Simulation summary

a (010)-oriented monoclinic SrIrO3 surface (half a plane of SrIrO termination above 2 O) was studied in r2SCAN, where its outer atoms move out from slab middle (O) equals 0.02 Å, its outer atoms move out from slab middle (Ir) equals -0.64 Å and its outer atoms move out from slab middle (Sr) equals -0.20 Å.

Within r2SCAN, a (001)-oriented Ba2TiO4 surface in #14 (Ba termination above O) is found to have an outer atoms move out from slab middle (Ba) of -0.17 Å.

a (10-14)-oriented NiPtF6 surface in #148 (half a plane of F termination above half a plane of F and NiPtF2) was studied in r²SCAN+U, where its outer atoms move out from slab middle (F) equals -0.03 Å.

a (010)-oriented Ba4ErRu3O12 surface in #8 (half a plane of O termination above half a plane of O and Ba4ErRu3O4) was studied in r2SCAN, where its outer atoms move out from slab middle (O) equals -0.44 Å.

Within r²SCAN+U, a (010)-oriented SrFe(PO4)F2 surface in #14 (O termination above Sr) is found to have an outer atoms move out from slab middle (O) of 0.03 Å.

Within r2SCAN, a (131)-oriented LaRhSn2 surface in #63 (Rh termination above Sn) is found to have an outer atoms move out from slab middle (Rh) of -0.84 Å.

a (31-1)-oriented Sr2Ru3O8 surface in #12 (O termination above O and Ru) was studied in r2SCAN, where its outer atoms move out from slab middle (O) equals -0.13 Å.

a (10-10)-oriented SrLaZn2Si2 surface in #164 (ZnSi termination above SrLa) was studied in r2SCAN, where its outer atoms move out from slab middle (Zn) equals 0.20 Å and its outer atoms move out from slab middle (Si) equals -0.15 Å.

The (110) surface of SrAl2 in Imma (ending in Al over Sr) was studied in r2SCAN, where its outer atoms move out from slab middle (Al) equals -0.54 Å.

a (110)-oriented Heusler Co2ZrAl surface (Co2ZrAl termination above Co2ZrAl) was studied in r2SCAN, where its outer atoms move out from slab middle (Zr) equals 0.07 Å, its outer atoms move out from slab middle (Al) equals -0.05 Å and its outer atoms move out from slab middle (Co) equals -0.10 Å.

The (10-11) surface of Zr5AgSb3 in P63/mcm (ending in half a plane of Ag over Zr) was studied in r2SCAN, where its outer atoms move out from slab middle (Ag) equals 0.24 Å.

Within r2SCAN, a (110)-oriented La2Rh2Ga surface in #64 (half a plane of Ga termination above LaRh) is found to have an outer atoms move out from slab middle (Ga) of -0.25 Å.

a (001)-oriented Cs2PaF7 surface in #15 (F termination above F and Cs) was studied in r2SCAN, where its outer atoms move out from slab middle (F) equals 0.04 Å.

a (010)-oriented AlCl3 surface in #12 (half a plane of Cl termination above Al) was studied in r²SCAN+rVV10, where its outer atoms move out from slab middle (Cl) equals 0.32 Å.

Within r2SCAN, a (010)-oriented TiBi2 surface in #70 (Bi termination above Ti2Bi2) is found to have an outer atoms move out from slab middle (Bi) of 0.02 Å.

a (011)-oriented post-perovskite MgGeO3 surface (O termination above O and O) was studied in r2SCAN, where its outer atoms move out from slab middle (O) equals -0.06 Å.

The (21-34) surface of SrCaO2 in R-3m (ending in SrCaO2 over SrCaO2) was studied in r2SCAN, where its outer atoms move out from slab middle (O) equals -0.13 Å, its outer atoms move out from slab middle (Sr) equals 0.06 Å and its outer atoms move out from slab middle (Ca) equals -0.20 Å.

Within r²SCAN+rVV10, a (100)-oriented Ga(NH3)F3 surface in #39 (half a plane of F termination above H2F) is found to have an outer atoms move out from slab middle (F) of -0.13 Å.

a (100)-oriented orthorhombic MgSiN2 surface in #33 (N termination above MgSi, N and N) was studied in r2SCAN, where its outer atoms move out from slab middle (N) equals -0.05 Å.

Within r²SCAN+rVV10, a (100) slab of smirnite (Bi2O2(TeO3)) (2 O termination above Bi) is found to have an outer atoms move out from slab middle (O) of -0.10 Å.

Within r²SCAN+rVV10, a (102)-oriented MgHg2CdTe4 surface in #121 (MgHg2CdTe4 termination above MgHg2CdTe4) is found to have an outer atoms move out from slab middle (Te) of 0.24 Å, an outer atoms move out from slab middle (Hg) of -0.60 Å, an outer atoms move out from slab middle (Mg) of -0.60 Å and an outer atoms move out from slab middle (Cd) of -0.62 Å.

a (01-12)-oriented Bi2Se surface in #164 (Bi termination above Bi and Se) was studied in r²SCAN+rVV10, where its outer atoms move out from slab middle (Bi) equals -0.35 Å.

Within r²SCAN+U, a (001)-oriented SrVF5 surface in #14 (F termination above F and F) is found to have an outer atoms move out from slab middle (F) of -0.14 Å.

Within r²SCAN+rVV10, a (10-1)-oriented Sr6Bi2AsP surface in #14 (2 Sr termination above Sr) is found to have an outer atoms move out from slab middle (Sr) of -0.37 Å.

a (100)-oriented Zr8ON2 surface in #12 (half a plane of O termination above Zr3N) was studied in r2SCAN, where its outer atoms move out from slab middle (O) equals -0.20 Å.

Within r2SCAN, a (0001)-oriented WRh3 surface in #194 (WRh3 termination above WRh3) is found to have an outer atoms move out from slab middle (W) of -0.15 Å and an outer atoms move out from slab middle (Rh) of -0.02 Å.

a (100)-oriented SrSc4O6 surface in #63 (SrSc4O6 termination above SrSc4O6) was studied in r2SCAN, where its outer atoms move out from slab middle (Sr) equals 1.07 Å.

Within r2SCAN, the (100) surface of TmBe13 in Fm-3c (ending in half a plane of Tm over 2 Be) is found to have an outer atoms move out from slab middle (Tm) of -0.15 Å.

a (10-11)-oriented AlB2-type TiB2 surface (B termination above Ti) was studied in r2SCAN, where its outer atoms move out from slab middle (B) equals -0.09 Å.

The (101) surface of ScAsS3 in Pnma (ending in As over S and S) was studied in r²SCAN+rVV10, where its outer atoms move out from slab middle (As) equals -0.24 Å.

Within r2SCAN, the (101) surface of LaNi2Ge2 in I4/mmm (ending in Ge over Ni) is found to have an outer atoms move out from slab middle (Ge) of 0.01 Å.

The (001) surface of MgIr4ZnGa2 in P4/mmm (ending in half a plane of MgGa over 2 Ir) was studied in r2SCAN, where its outer atoms move out from slab middle (Mg) equals -0.09 Å and its outer atoms move out from slab middle (Ga) equals -0.36 Å.